the gas-phase ligand exchange HfHF3 + BH3 → HfH2F2 + BH2F by ωB97X-D3(BJ) => Hf-F distance (reacting bond in the first reactant) 1.90 Å, Hf-F Mayer bond order (reacting bond in the first reactant) 0.99, Hirshfeld charge on the Hf in the first reactant 0.96 e, B-H distance (reacting bond in the second reactant) 1.20 Å, B-H Mayer bond order (reacting bond in the second reactant) 0.98, Hirshfeld charge on the B in the second reactant 0.18 e
cubic boron arsenide in F-43m, $\mathrm{Ru_{B}}$ defect by DD-RSH-CAM (remark: unreliable, as a larger cell changes the relaxation energy greatly) => relaxation energy (hole capture at charge 0) 0.32 eV
a single Y adatom on bare GaN(10-10) by transition-state theory on PBEsol with r2SCAN+rVV10's prefactor (remark: the same calculation in r2SCAN+rVV10 missed its lab check on barriers; the adatom is metastable, as it's lower once it enters or rearranges the surface) => rate per path of hopping in the easiest direction (25 °C) 0.00025 s⁻¹, rate per path of hopping in the easiest direction (100 °C) 0.48 s⁻¹, rate per path of hopping in the easiest direction (250 °C) 2700 s⁻¹, rate per path of hopping in the easiest direction (400 °C) 320000 s⁻¹
CH$_3$C(CH$_2$)OH adsorbed on the Pt(111) surface by rev-vdW-DF2 => shortest bond from adsorbate C to surface Pt 2.09 Å, C-C bond length within the adsorbate 1.51 Å, C-O bond length within the adsorbate 1.38 Å
solid Al(C9H16NO2)3 (C9H16NO2 has SMILES CCOCCN=C(C)C=C(C)[O-]), P21/c molecular solid, 4 f.u. in each primitive cell, hypothetical packing borrowed from the analogous gallium compound by rev-vdW-DF2 => density 1.216 g/cm³, lattice constant along the unique axis 8.527 Å
the first intermediate in the aqueous cleavage of the Ti-O bond of TiF3-OSi(OH)3 (a cluster model of a silicate of Ti) by HF, 3 further explicit waters, etchant at 1 mol/L, a path on which the metal first binds the new group; at this point: with the bond whole and a new group other than water on the metal by B3LYP-D4/C-PCM => Ti-O distance (bond to the leaving group) 1.817 Å
hexagonal La2O3 in P-3m1, F on O's site next to a vacancy of O, in its lowest form at each charge by DD-r2SCAN (remark: the spin is unsure; the supercell may bias an open shell's anisotropy; not checked against measurements) => lowest principal value of the elastic dipole (positive if it expands the crystal) (charge -2, Fermi level at the valence band top) 3.7 eV, middle principal value of the elastic dipole (positive if it expands the crystal) (charge -2, Fermi level at the valence band top) 10.9 eV, highest principal value of the elastic dipole (positive if it expands the crystal) (charge -2, Fermi level at the valence band top) 13.0 eV
the reaction Si2H6* → 2 SiH3* on Si-terminated TaSi2(10-12) precovered with 9.2 Cl per nm², 1.53 nm² cell by harmonic transition-state theory on r2SCAN+rVV10//rev-vdW-DF2 (remark: the same calculation in rev-vdW-DF2 missed its lab check on clean surfaces' barriers; the layer has a lower arrangement that the search missed; the surface itself rearranges; counts from the reactant's rearranged layer; the top may be too high, as its layer is in a higher form than the reactant's; may include a further rebuilding of the surface; the layer is metastable; only an estimate, as no saddle converged) => log10 of the reaction probability per collision from the gas (300 °C, if the layer doesn't block it) -29.2
reaction Al(EtCp)I* → AlI* + (EtCp)* on Al-terminated NiAl(100) by rev-vdW-DF2 (remark: this method missed its lab check; an adsorbate's ring lies on the surface, and has nearly left its metal; the barrier may be far too high, as the path may not begin at the reactant's lowest pose) => activation barrier from the adsorbed reactant 0.56 eV
F-terminated m-ZrO$_2$(-111) (18.0 F nm⁻²), reaction Zr* + 4 F* + Zn(C2H5)2(g) → Zr vacancy + ZrF3(C2H5)(g) + ZnF(C2H5)(g) at a top Zr atom (originally bonded to 6 F; already out on the surface, 6.4 Å from its lattice site), restructured surface, 1.33 nm² supercell by HSE06-D3(BJ)//r2SCAN+rVV10 (remark: r2SCAN+rVV10 missed its lab check on which materials etch; the surface has many rebuilt forms, and lower ones may exist; the surface is metastable, as it has a lower form) => overall reaction energy per atom removed 3.57 eV
gaseous GeMeEt, name: ethyl(methyl)germanium by binary-encounter-Bethe (BEB) theory on Hartree-Fock orbitals with an ωB97M-V threshold (remark: this method missed its lab check) => peak total electron-impact ionization cross section 12.6 Å²
carbon in Fd-3m, $\mathrm{H_{i}}$-$\mathrm{S_{C}}$ pair, charge 0, spin 1/2, about Cs symmetry, nucleus: C with 4 C at 1.52 to 1.57 Å, 2.48 Å from the atom with the most spin, mean of 2 alike by HSE06 => principal ¹³C hyperfine value (smallest in size) 61.2 MHz, principal ¹³C hyperfine value (middle in size) 61.9 MHz, principal ¹³C hyperfine value (largest in size) 65.0 MHz, core-polarization part of the isotropic ¹³C hyperfine coupling 1.24 MHz
MgO in Fm-3m, B on Mg's site next to Ti on Mg's site, charge +1, spin 1, about C1 symmetry, nucleus: O with 5 Mg at 2.09 to 2.13 Å and 1 Ti at 2.13 Å, 2.13 Å from the atom with the most spin by r2SCAN on HSE06 geometries => quadrupole coupling eQVzz/h of ¹⁷O 0.57 MHz, net spin on the atom (in its Voronoi cell) 0.037 electrons
m-hafnia, $\mathrm{Sn_{Hf}}$-$\mathrm{C_{O}}$ pair, O site with 3 Hf ligands, mean bond length 2.08 Å, net spin moment 0 μB when the charge is +2 and 1 μB when it is +1, metastable geometry at charge +2 by HSE06 (remark: a lower electronic state was found; one charge is never the lowest (negative U); such energies were too low in their lab check) => vertical emission energy if radiative (electron capture at charge +2) 2.06 eV, vertical photoionization energy (electron release from charge +1) 4.68 eV
amorphous Ga2O3, O atom (bonded to 3 Ga; 3.54 Å from the defect) at interstitial H (charge +1; as a hydroxyl; nearest metals Ga at 2.4 Å, Ga at 2.4 Å, Ga at 2.8 Å, Ga at 3.0 Å and Ga at 3.3 Å) by HSE06 on r2SCAN geometries (remark: such values missed their lab check; a learned potential made the glass) => quadrupole coupling C_Q of ¹⁷O 5.65 MHz
Ta(CH$_3$)$_2$Cl$_2$F + HF → Ta(CH$_3$)Cl$_2$F$_2$ + CH$_4$ protolysis transition state in the gas phase, on the singlet surface by ωB97X-D3(BJ) => magnitude of the imaginary frequency 619 cm-1, total Hirshfeld charge on the first reactant's atoms 0.03 e
the aqueous oxidation of the Ge-Si bond of Ge(OH)3-SiH3 (a cluster model of SiGe) by H2O2 with HF, 3 further explicit waters, etchant at 1 mol/L, its parts already together, multistep oxidation by ωB97M-V/SMD//B3LYP-D4 (remark: this method missed its lab check) => Gibbs energy of the reactant complex relative to the separated reactants (25 °C) 15.0 kJ/mol, Gibbs energy of the first transition state relative to the separated reactants (Si-F forms and 2 H transfers, 25 °C) 48.3 kJ/mol, Gibbs energy of the first intermediate relative to the separated reactants (with the bond whole, 25 °C) 4.6 kJ/mol, Gibbs energy of the second intermediate relative to the separated reactants (with the bond broken and nothing in its place, 25 °C) -0.5 kJ/mol, Gibbs energy of the third intermediate relative to the separated reactants (with the bond broken and nothing in its place, 25 °C) -35.7 kJ/mol, Gibbs energy of the fourth transition state relative to the separated reactants (Ge-O forms, O-O breaks and 2 H transfers, 25 °C) 48.9 kJ/mol
LiF(100), ligand transfer F* + HBr → Br* + HF, which hands Br to a top Li atom (originally bonded to 5 F), 1.18 nm² cell by rev-vdW-DF2//r2SCAN+rVV10 (remark: not checked against measurements) => adsorption energy before reaction (negative if bound) -0.26 eV, reaction energy (from the separated reactants to the separated products) 0.41 eV, reaction energy (from the separated reactants to the adsorbed products, before desorption) 0.06 eV, desorption energy of the gaseous product 0.36 eV
interstitial Ga near the a-HfO$_2$/a-In$_3$GaZn$_2$O$_8$ interface, 3.5 Å into the amorphous HfO2 from interface 1, bonded to 5 O at charge +3, bonded to 1 Hf + 3 O at charge +1 by TASK (remark: one site in one model; shallow levels aren't counted) => stable charge across the gap of amorphous In3GaZn2O8 3 e
HfO$_2$ (Pbcn, SG 60) with cerium at 12.5% of cation sites, polar-phase (111) in-plane lattice, ε$_∥$ = +2%, this phase in its lowest-energy epitaxial orientation, single quasirandom Hf$_{28}$Ce$_4$O$_{64}$ supercell by r2SCAN+rVV10 => volume per cation site 36.57 Å³, mean in-plane stress (positive if tensile) 3.5 GPa
amorphous Si4O5N2, reaction Si-N + HBr → Si-Br + H-N of one molecule with one Si-N bond, at one 1.73 Å bond picked as typical, with the attacked Si bonded to 2 O and 2 N, and the leaving N to 3 Si at angles of 123° and 125° to the bond, with the molecule beside it, before it reacts by r2SCAN+rVV10 (remark: a learned potential made the glass) => Bader charge of the attacked Si 3.18 e, Bader charge of the leaving N -2.33 e, Bader charge of the molecule's Br -0.16 e, Bader charge of the transferred H 0.20 e
OH-terminated α-cristobalite SiO$_2$(101) bearing 4.9 single Si–OH groups per square nanometer, C atom (bonded to 3 H and C; one of 10 alike) of intact adsorbed bis(N,N'-diisopropylacetamidinato)magnesium, adsorbed at a surface density of 0.61 × 10¹⁴ per cm² by PBEsol ΔSCF on r2SCAN+rVV10 geometries (remark: its lab check passed, but had no case like this; at best metastable, as a reacted form is lower) => core-level C 1s binding energy (from the vacuum level of the adsorbate-free surface, calibrated to one measured line) 290.04 eV
4H-silicon carbide in P6$_3$mc, $\mathrm{Cl_{C}}$-$\mathrm{C_{Si}}$ pair, 4H structure, charge state +3, at the silicon site coordinated by 4 C at 1.88 to 1.89 Å and the carbon site coordinated by 4 Si at 1.88 to 1.90 Å by r2SCAN => Bader charge of C (one atom 1.2 Å from the defect's centre) -0.01 e, Bader charge of C (mean over 3 atoms 2.0 Å from the defect's centre) -1.79 e, Bader charge of Si (mean over 3 atoms 2.9 Å from the defect's centre) 2.73 e, Bader charge of Si (mean over 4 atoms 3.1 Å from the defect's centre) 2.71 e, Bader charge of C (one atom 3.3 Å from the defect's centre) -2.71 e, Bader charge of Si (mean over 3 atoms 3.7 Å from the defect's centre) 2.72 e
interstitial H in loosely packed, low-density amorphous InGaZnO$_4$ (5.53 g/cm³), independent structural model 4 with 168 atoms by HISS (remark: a learned potential made the glass; not checked against measurements) => transition level below conduction band (+1/-1, between each charge's most stable site) -0.09 eV
first transition state in the aqueous cleavage of the Si-H bond of SiH(GeH3)2-H (a cluster model of SiGe) by water (helped by NH3), 3 further explicit waters, etchant at 1 mol/L, associative path; at this point: Si-O forms and H transfer by B3LYP-D4/C-PCM => Si-H distance (bond to the leaving group) 1.487 Å, magnitude of the imaginary frequency 126 cm-1, Si-O distance (forming bond) 2.251 Å, angle between the forming bond and the bond to the leaving group 81 degrees
a-InGaZnO (In:Ga:Zn = 4:1:1), O atom (bonded to 4 In; to 3 In without the defect; 3.51 Å from the defect) at an O vacancy (charge 0; the missing O was bonded to 3 In; nearest metals In at 1.5 Å, In at 2.3 Å, In at 2.8 Å, In at 3.8 Å and In at 3.9 Å) by r2SCAN (remark: not checked against measurements; a learned potential made the glass; includes a lasting rearrangement of the glass; with the core hole its sign may differ) => initial-state O 1s binding-energy shift (relative to its element's mean in the defect-free film) 0.06 eV, initial-state O 1s binding-energy shift (relative to the same atom without the defect) 0.32 eV
amorphous In-Zn oxide (In:Zn = 2:1), O atom (bonded to 3 In and 1 Zn at 2.01 to 2.26 Å), defect-free, quenched sample 6 by r2SCAN with semicore states (remark: such values missed their lab check; a learned potential made the glass) => quadrupole coupling C_Q of ¹⁷O 2.18 MHz
Pd substituting for one Al atom at a depth of 4.4 Å in Al/Ir-terminated IrAl(110) by BEEF-vdW on rescaled rev-vdW-DF2 geometries (remark: the same calculation in rev-vdW-DF2 missed its lab check on pure metals) => substitution energy (Pd taken from solid Pd, Al returned to solid Al) 3.07 eV
β-Si3N4 in P63/m, B on Si's site next to a vacancy of N, on the N site with 3 Si neighbours at a mean 1.73 Å, net spin 0 μB at charge 0 and 1 μB at charge -1 by DD-r2SCAN (remark: one charge is never the lowest (negative U); such values missed their lab check) => vertical emission energy if radiative (electron capture at charge 0) 0.70 eV, vertical photoionization energy (electron release from charge -1) 2.48 eV, vertical emission energy if radiative (hole capture at charge -1) 4.47 eV, vertical photoionization energy (hole release from charge 0) 6.25 eV
polar orthorhombic (Pca21) Hf0.25Zr0.75O2 with Al on 6.25% of the cation sites and compensating vacancies on 1.56% of the O sites, stress-free, one quasi-random Zr23Hf7Al2O63 cell, single domain, axis 1 the long one and 3 along the polarization as counted from fluorite by r2SCAN+rVV10 (remark: not checked against measurements) => elastic constant C11 323 GPa, elastic constant C22 388 GPa, elastic constant C33 396 GPa, elastic constant C23 132 GPa, elastic constant C13 99 GPa, elastic constant C12 127 GPa
bare monoclinic ZrO$_2$(-111), reaction ZnEt2 → ZnEt* + Et* (dissociative adsorption), calculated in a cell of 1.33 square nanometers by transition-state theory on rev-vdW-DF2//r2SCAN+rVV10 (remark: r2SCAN+rVV10 missed its lab check on barriers; a lower path may exist; the saddle may be that of another motion) => log10 of the rate constant of crossing the barrier in s⁻¹ (from the adsorbed state, 100 °C) 4.4, log10 of the rate constant of crossing the barrier in s⁻¹ (from the adsorbed state, 200 °C) 6.3, log10 of the rate constant of crossing the barrier in s⁻¹ (from the adsorbed state, 300 °C) 7.4, log10 of the rate constant of crossing the barrier in s⁻¹ (from the adsorbed state, 400 °C) 8.3
vapor-phase conversion of Ru(C$_6$H$_6$) into RuH(C$_6$H$_6$)(PH$_2$) via PH$_3$ oxidative addition by ωB97M-V//ωB97X-D3(BJ) (ωB97X-V for some structures) (remark: this method missed its lab check on transition metals' reaction enthalpies) => reaction enthalpy at 298 K -197.6 kJ/mol, Gibbs energy of reaction at 100 °C and 1 bar -140.3 kJ/mol, Gibbs energy of reaction at 200 °C and 1 bar -124.6 kJ/mol, Gibbs energy of reaction at 300 °C and 1 bar -109.0 kJ/mol, Gibbs energy of reaction at 400 °C and 1 bar -93.4 kJ/mol